stibnite Sb2S3 in Pnma, Mo on Sb's site, on the 4c site with 5 S neighbours at a mean 2.70 Å
functional: DD-RSH-CAM
remark: less sure for a partly filled d or f shell; the carriers may be the host's own
transition level ε(0/-2) measured from the VBM: 1.50 eV
transition level ε(0/-2) measured down from the CBM: 0.31 eV

amorphous indium gallium zinc oxide with an atomic ratio of In:Ga:Zn = 1:4:1, 12 O atoms (those within 4 Å of the defect) at an O vacancy (charge 0; the missing O was bonded to 3 Ga; nearest metals Ga at 2.2 Å, Ga at 2.3 Å, Ga at 2.3 Å, Zn at 2.8 Å and Ga at 3.1 Å)
functional: r²SCAN
remark: not checked against measurements; a learned potential made the glass; includes a lasting rearrangement of the glass
average initial-state O 1s BE shift vs. the same atoms in the defect-free cell: -0.04 eV

Si0.5Ge0.5(100)(2×1) with one F per dimer atom, etch step (*Ge)2(*GeF)SiF + F(g) → (*Ge)(*GeF)SiF2 + *Ge• (F• breaking the Si-Ge back bond, from the Si side), at a site where one Si atom starts bonded to F at 1.59, Ge at 2.38, Ge at 2.39, Ge at 2.46 Å, 1.22 nm² cell
functional: RPBE//r2SCAN+rVV10
remark: not checked against measurements; its electronic state is in doubt; one random arrangement of the alloy
product energy with respect to the separated reactants: -3.76 eV

fluorinated ZnO(10-10) (wurtzite) with F at 11.9 per nm², surface O atom (bonded to 2 Zn, and to Hf of the adsorbate; 1.7 Å below the adsorbate-free surface's top heavy atom) beside intact adsorbed HfCl4, coverage 0.75 per nm²
functional: r2SCAN on r2SCAN+rVV10 geometries
remark: the surface is metastable, as it has a lower form; at best metastable, as a reacted form is lower; a bond of the surface opens
net Bader charge of the oxygen atom in the ground state: -1.27 e
O Bader charge (core-hole state, incl. hole charge): -0.80 e

Sn_4/TiC(100) (clean surface), unreacted with the surface
functional: GGA-PBEsol
remark: the same calculation in r2SCAN+rVV10 missed its lab check
energy of the non-flat (heaped or upright) geometry referenced to the flat-lying geometry: 2.32 eV

baddeleyite-type hafnium dioxide, hydrogen-yttrium pair (H_i–Y_Hf), charge +1, spin 1/2, about C1 symmetry, nucleus: Hf with 7 O at 2.04 to 2.23 Å, 2.14 Å from the atom with the most spin
functional: PBEsol on HSE06 geometries
remark: the isotropic part lacks core polarization
¹⁷⁷Hf Fermi contact hyperfine interaction: -12.6 MHz
¹⁷⁷Hf anisotropic hyperfine parameter b (A∥ = a + 2b): -0.40 MHz

Ge(111) with a single hydrogen atom chemisorbed on each first-layer germanium atom, etch step (*Ge)GeHCl2 → *GeCl + GeHCl(g) (GeHCl leaving), 1.25 nm² cell
functional: rev-vdW-DF2//r2SCAN+rVV10
remark: r2SCAN+rVV10 missed its lab check on barriers; a lower path may exist; the saddle may be that of another motion
activation energy barrier: 1.13 eV
reverse activation barrier measured from an intermediate state: 0.37 eV
effective barrier (largest energy rise from an earlier to a later state along the pathway, including desorption): 1.50 eV

transition state of the gas-phase abstraction Ni(Me-amd)2 + CH3 → Ni(CH3NC(CH2)NCH3)(Me-amd) + CH4, doublet path; Me-amd: N,N'-dimethylacetamidinate
functional: ωB97X-D3(BJ)
distance between the C and H atoms of the bond being broken: 1.30 Å
C–H Mayer BO (bond being broken): 0.55
bond-forming C···H distance: 1.39 Å
Mayer bond order of the forming C-H bond: 0.50

the reaction Si2H6* → 2 SiH3* on Rh(111) precovered with 1.3 hfac per nm², 1.57 nm² cell, hfac: hexafluoroacetylacetonate
functional: optB88-vdW//rev-vdW-DF2
remark: not checked against measurements; it may split as it lands
energy of reaction with all species adsorbed separately: -4.23 eV

ferroelectric LN, tin incorporated on the niobium sublattice
functional: G0W0 from r2SCAN + r2SCAN relaxation energies
remark: a charge may not be stable; the host's gap is unsure; the carriers probably lie mostly on the host's atoms; not converged with the cell's size; not checked against measurements
transition level ε(+2/+1) measured from the VBM: 0.59 eV

In2O3 in the amorphous phase, In atom (neighbours O at 2.16, 2.19, 2.21, 2.24 and 2.36 Å; H at 1.94 Å; nearest metal In at 2.96 Å; 1.94 Å from the defect) at interstitial H (charge -1; as H on metal; nearest metals In at 1.9 Å, In at 2.1 Å, In at 2.9 Å, In at 3.3 Å and In at 3.4 Å)
functional: HSE06 on r2SCAN geometries
remark: such values missed their lab check, which had only other elements; a learned potential made the glass; usually not the lowest form at this charge
¹¹⁵In nuclear quadrupole coupling constant (C_Q): 217 MHz
asymmetry parameter of the nuclear quadrupole interaction: 0.72

Al3 Ni2 in P-3m1, No. 164, vacancy-mediated lanthanum diffusion, on Ni's site, paired with a vacancy of Ni
functional: r²SCAN
remark: this method missed its lab check; an upper bound
activation energy for diffusion with a frozen-in vacancy concentration: 2.00 eV

Mo atom inserted into amorphous Zn2SiO4, charge 0, mean over cells
functional: HSE06 on r2SCAN geometries
remark: not checked against measurements; a learned potential made the glass; charge or spin leaves the guest in some cells; an electronic state is unsure; a saddle is unconfirmed; a lower path may be missing
barrier for 10 Å migration out of its deepest site: 2.81 eV

Ru (ruthenium metal) in P63/mmc, No. 194, rhodium atoms randomly occupying ruthenium lattice sites, 25.0 per 100 lattice sites
functional: GGA-PBEsol
density ρ: 12.7 g cm⁻³
volume change relative to the perfect crystal with the same number of lattice sites (uncertainty at least 0.5 percentage points): 0.3 %

transition state of the gas-phase ligand exchange MoO2I2 + Al(N(CH3)2)3 → MoO2(N(CH3)2)I + Al(N(CH3)2)2I, singlet path, step 2 of 2
functional: ωB97X-D3(BJ)
Al–I distance (bond formed in the reaction): 2.61 Å
Al–I Mayer BO (bond made in the reaction): 0.62

[Mn(H3SiO4)(H2O)5]⁺(aq) + H3SiO4⁻(aq) ⇌ [Mn(H3SiO4)2(H2O)4](aq) + H2O, ligand, in any protonation state: silicate
functional: ωB97M-V/SMD//B3LYP-D4 with no outer waters
remark: this method missed its lab check; the method's mean absolute error on like measurements is 9.3 log units
decadic logarithm of the complexation constant at 25 °C: 8.7
standard reaction Gibbs energy at 25 °C: -49.5 kJ/mol

polar Pca2₁ HfO2 with cation-site fractions of 3.12% Ca and 6.25% Ta, stress-free, one quasi-random Hf29Ta2CaO64 cell, uniform polarization reversal through the tetragonal structure
functional: GGA-PBEsol
remark: the same calculation in r2SCAN+rVV10 missed its lab check; real films switch at far lower fields
ideal coercive field from the steepest point of the switching energy profile, forward: 17.1 MV/cm
intrinsic Ec from the steepest slope of the path (backward): 17.3 MV/cm

Al3Sc in Pm-3m, randomly placed interstitial B atoms, 2.9 per 100 lattice sites
functional: GGA-PBEsol
N(EF): 0.34 states/(eV atom)

diamond cubic silicon, vanadium in an interstitial position neighboring substitutional gold, charge +1, spin 1/2, about C2v symmetry, nucleus: Si with 4 Si at 2.34 to 2.36 Å, 4.81 Å from the atom with the most spin, mean of 2 alike
functional: HSE
remark: the ground state is unsure; may be spin-contaminated
Voronoi spin population of the atom: 0.015 electrons
integrated s spin density inside the atomic PAW sphere: 0.003 electrons
p-orbital spin population in the atom's PAW sphere: 0.004 electrons
d-orbital spin population in the atom's PAW sphere: 0.001 electrons

clean Cu(111), Co atom (in C6H5CoO; bonded to 6 C, and to 3 Cu of the surface) of the adsorbed product of the step CoCp(CO)2 → Co(C5H5)(CO)* + CO*, coverage 1.14 per nm²
functional: RPBE ΔSCF on r2SCAN+rVV10 geometries
remark: its lab check passed, but had no case like this; not fully relaxed in its magnetic state; its calibration, in a metal, may not carry over; the product may have lower forms; less sure for a transition metal in a compound
EB(Co 2p3/2) (EF = 0, calibrated to one experimental line): 778.57 eV

SiH3(NiPr2) adsorbed on bare GaN(10-10), coverage 1.01 per nm², intact
functional: ωB97M-V//r2SCAN+rVV10
remark: not checked against measurements; at best metastable, as a reacted form is lower in r2SCAN+rVV10
energy of adsorption, negative when adsorption is favorable: -1.50 eV

beta-silicon nitride, silicon-hafnium pair (Si_N–Hf_Si), charge -2, spin 1/2, on the N site with 3 Si at a mean 1.74 Å, about C1 symmetry, nucleus: Hf with 4 N at 2.07 to 2.93 Å, part of the defect, 2.78 Å from the atom with the most spin
functional: r2SCAN on HSE06 geometries
remark: the isotropic part lacks core polarization
¹⁷⁷Hf Fermi contact hyperfine interaction: 67.9 MHz
¹⁷⁷Hf anisotropic hyperfine parameter b (A∥ = a + 2b): 7.93 MHz

a shorted capacitor of wurtzite Al0.67Sc0.33N (0001) between Rh-ended RhAl(001) electrodes, 8 cation planes thick, ordered alloy with zigzag chains of the rarer cation, CsCl-type RhAl strained to fit the film, abrupt single-domain model, polarized from bottom to top, with one N moved from the film's outermost layer into the electrode at the top interface, one per 83 Å², neutral cell
functional: RPBE on r2SCAN+rVV10 geometries
remark: not checked against measurements; the electrode is strained by up to 5.3%
E(N moved into electrode) − E(N on its original site): 3.52 eV

Sn (tin) in I41/amd, No. 141, white-tin-type structure, in tension along [110], other stresses relaxed
functional: RPBE
true tensile stress σ at ε = 1%: 0.54 GPa
true tensile stress σ at ε = 2.5%: 1.29 GPa
true tensile stress σ at ε = 5%: 2.26 GPa
true tensile stress σ at ε = 7.5%: 2.92 GPa
true tensile stress σ at ε = 8.8%: 3.10 GPa
true tensile stress σ at ε = 10%: 3.18 GPa

adsorbed CH3CCH → adsorbed CH3CC + adsorbed H on η2-CuAl(001) with Al/Cu termination, lattice axes labelled so that b < c < a
functional: harmonic transition-state theory on rev-vdW-DF2
remark: this method missed its lab check on barriers
log10 of the forward rate constant in s⁻¹ at 200 °C: -2.3
log10 of the forward rate constant in s⁻¹ at 300 °C: 0.4
log10 of the forward rate constant in s⁻¹ at 400 °C: 2.3
log10 of the reverse rate constant in s⁻¹ at 300 °C, per site at unit coverages: 5.3
log10 of the reactive uptake coefficient per gas-surface collision at T = 300 °C: -0.3

InAs (F-43m) with Ga replacing 3.12% of the In atoms (5.6×10²⁰ cm⁻³), periodic array of neutral dopants, at the undoped r2SCAN+rVV10 lattice, no spin-orbit coupling
functional: r²SCAN
remark: not checked against measurements
M_rms·V_cell for dopant scattering of electrons (q = 0.90 Å⁻¹, states 1.27 eV from Ec): 67 eV Å³

ScN (scandium mononitride) in Fm-3m, No. 225, (100) surface plane, 15.7 Å slab, relaxed in the 1×1 cell, cut between atomic planes 2.25 Å apart, with Sc and N outermost on both sides, for the N atom 2.18 Å below the outermost atom
functional: r²SCAN
z − z_bulk (z along the outward surface normal): 0.01 Å
magnitude of the lateral shift from the unrelaxed bulk position: 0.00 Å
q_Bader: -1.86 e
shortest N-Sc interatomic distance: 2.178 Å

low-cristobalite SiO2(101) (single-silanol coverage: 4.9 nm⁻²), band of the Mo-C stretch of CH2 bonded to C and Mo (one mode per cell) at the reacting site after the step O-MoCl4* + BEt3 → O-MoEtCl3* + BEt2Cl (earlier: MoCl5 binds at O-H and loses Cl as HCl), 1.6 nm² cell
functional: GGA-PBEsol
remark: the product may have lower forms
average length of the stretching bonds: 2.122 Å

reaction 4 TiCpCl3(g) + SiHCl3(g) + H2(g) → TiSi(s) + 3 TiCl4(g) + 10 C2H2(g) + 3 HCl(g)
functional: ωB97M(2) with measured sublimation enthalpies and rev-vdW-DF2's formation energy of the solid
remark: the same calculation in ωB97M-V missed its lab check
ΔH(298 K) of reaction: 24.97 eV

gas-phase dissociation Fe(CO)3(py)⁻ → Fe(CO)3⁻ + pyridine, py: pyridine
functional: ωB97M-V//ωB97X-D3(BJ)
remark: not checked against measurements; spin-contaminated; a ground state's spin is unsure
energy of dissociation at 0 K: 0.86 eV

Ba-substituted polar orthorhombic Hf0.5Zr0.5O2 with Ba on 3.12% of cation sites and 1.56% of the O sites vacant to compensate it, (111) film at 0% biaxial strain, one quasi-random Zr16Hf15BaO63 cell, uniform polarization reversal through the tetragonal structure
functional: r2SCAN+rVV10
saddle-point volume per cation site: 33.88 Å³
calculated energy gap (at the transition state): 4.23 eV

OH on S's site in free-standing monolayer PdS2 (pentagonal)
functional: rev-vdW-DF2
remark: such values missed their lab check
transition level ε(+1/0) measured from the VBM: -0.28 eV
transition level ε(+1/0) measured down from the CBM: 1.58 eV
(+1/0) transition level referenced to vacuum: -6.06 eV
transition level ε(0/-1) measured from the VBM: 0.81 eV
transition level ε(0/-1) measured down from the CBM: 0.49 eV
(0/-1) transition level referenced to vacuum: -4.97 eV